AlN (space group #186), ordered alloy with silicon at a site fraction x = 1/8 on the aluminum sublattice, hexagonal wurtzite, P3m1-symmetric Al7SiN8 cell with no net charge, stretched along [0001], free of lateral and shear stress | r²SCAN (remark: run without spin, though a magnetic state lies lower at the highest stress; on a k-mesh that may miss the band edges) | calculated band gap (from the highest filled to the lowest empty level, so zero if the guest adds carriers, at 0% tensile strain): 0.00 eV | calculated band gap (from the highest filled to the lowest empty level, so zero if the guest adds carriers, at 1% tensile strain): 0.00 eV | calculated band gap (from the highest filled to the lowest empty level, so zero if the guest adds carriers, at 2.5% tensile strain): 0.00 eV | calculated band gap (from the highest filled to the lowest empty level, so zero if the guest adds carriers, at 5% tensile strain): 0.00 eV | calculated band gap (from the highest filled to the lowest empty level, so zero if the guest adds carriers, at 7.5% tensile strain): 0.00 eV | calculated band gap (from the highest filled to the lowest empty level, so zero if the guest adds carriers, at 10% tensile strain): 0.00 eV
rutile-structured TiO2 with Y-for-Ti and Cl-for-O substitutions (2 and 2, respectively, per 8-f.u. supercell), lowest arrangement found, stress-free, space group Imma, the ideal rutile cell's axes a ≤ b | PBEsol on r2SCAN+rVV10 geometries (remark: not checked against measurements) | mean Born effective charge of O along a: -2.82 e | mean Born effective charge of O along b: -2.82 e | mean Born effective charge of O along c: -3.18 e | mean Born effective charge of Cl along a: -1.27 e | mean Born effective charge of Cl along b: -1.27 e | mean Born effective charge of Cl along c: -1.63 e
amorphous SiBCN with 8% H (modelled as Si28B24N54C8H10), one CH4 molecule, at one cell's lowest site, centred 3.06 Å from the nearest atom of the undisturbed glass, closest contact H to B 2.61 Å | PBE0-D3(BJ) on r2SCAN+rVV10 geometries (remark: not checked against measurements; the glass is a bond-switching model; bonds of the glass change; for the intact gas, which may also react with the glass; counted from a lower form of the glass) | solution energy (from the free gas, negative if bound): -0.35 eV
amorphous In-Ga-Zn oxide (In:Ga:Zn = 1:1:4), Ga atom (neighbours O at 1.92, 1.94, 1.94 and 2.03 Å; nearest metal Zn at 2.80 Å; 1.77 Å from the defect) with the most spin in its sphere at an O vacancy (charge +1; the missing O was bonded to 1 In, 1 Ga and 2 Zn; nearest metals Ga at 1.8 Å, Zn at 2.2 Å, In at 2.5 Å, Zn at 2.6 Å and Zn at 3.2 Å) | LAK on r2SCAN geometries (remark: a learned potential made the glass; this form is never the stable one in HSE06) | net s spin on the atom (in its PAW sphere): 0.087 electrons | net p spin on the atom (in its PAW sphere): 0.075 electrons | net d spin on the atom (in its PAW sphere): 0.013 electrons
orthorhombic Pca2₁ HfO2, (111) thin film, -3% biaxial misfit strain, collective polarization reversal passing through the tetragonal structure | PBEsol (remark: not checked against measurements; the tetragonal structure is distorted) | switching barrier: 43.7 meV per formula unit | spontaneous polarization (half the charge switched along c): 60.0 μC/cm²
the gas-phase reaction ZnCpMe → ZnMe + Cp | a collision-limit estimate on ωB97M(2)//PBE0-D3(BJ) (remark: not checked against measurements) | log10 of an upper bound on the high-pressure rate constant in s⁻¹ (200 °C): -15.5 | log10 of an upper bound on the high-pressure rate constant in s⁻¹ (300 °C): -9.3 | log10 of an upper bound on the high-pressure rate constant in s⁻¹ (400 °C): -5.0
bare Ru(0001), (cyclopentadienyl)tris(dimethylamido)hafnium adsorbed on a full inhibitor layer of thiophene (bound by thiophene → C4H4S*; 2.5 per nm²), less one molecule per cell,, 1.57 nm² cell | r2SCAN+rVV10 (remark: not checked against measurements) | molecular adsorption energy (negative if bound): -1.26 eV
gas-phase ion-pair formation e⁻ + GaCl3(PMe3) → GaCl2(PMe3)⁺ + Cl⁻ + e⁻ | PBE0-D3(BJ)//ωB97X-D3(BJ) (remark: not checked against measurements) | thermochemical threshold energy at 0 K: 6.87 eV
a-InGaZnO (In:Ga:Zn = 2:1:1), O atom (bonded to 3 In and 1 Ga; 2.99 Å from the defect) at an O vacancy (charge 0; the missing O was bonded to 3 In and 1 Zn; nearest metals Zn at 1.7 Å, In at 2.1 Å, In at 2.1 Å, In at 2.6 Å and In at 3.5 Å) | LAK on r2SCAN geometries (remark: such values missed their lab check; a learned potential made the glass) | quadrupole coupling C_Q of ¹⁷O: -2.57 MHz
α-Al2O3, C_O defect, q = 0, S = 1, approximate C2 symmetry | HSE06 | net spin on all the Al atoms: 0.20 electrons | net spin on all the C atoms: 1.43 electrons | net spin on all the O atoms: 0.36 electrons
2-atom cobalt nucleus on the surface of monolayer WS2, lowest-energy structure lying parallel to the surface | r2SCAN+rVV10 | shortest Co-Co distance within the cluster: 2.85 Å | shortest distance to a surface S atom: 2.02 Å | net Bader charge on the cluster: 0.89 e | net Hirshfeld spin moment on the cluster: 2.3 μB | adhesion energy against the free cluster frozen in this shape (positive if bound): 3.38 eV
InGaZnO4 quenched into the amorphous state at 270 K ps⁻¹, Zn atom (neighbours O at 1.91, 1.95 and 1.96 Å; H at 1.71 Å; nearest metal Zn at 2.81 Å; 1.71 Å from the defect) at interstitial H (charge 0; as H on metal; nearest metals Zn at 1.7 Å, Zn at 1.9 Å, In at 2.7 Å, Ga at 2.9 Å and Ga at 3.1 Å) | r²SCAN (remark: a learned potential made the glass; the structure isn't a minimum in HSE06; the isotropic part lacks core polarization; this form is never the stable one in HSE06) | isotropic ⁶⁷Zn hyperfine coupling: 1.1 MHz | principal ⁶⁷Zn hyperfine value (smallest in size): -5.5 MHz | principal ⁶⁷Zn hyperfine value (middle in size): -12.2 MHz | principal ⁶⁷Zn hyperfine value (largest in size): 21.0 MHz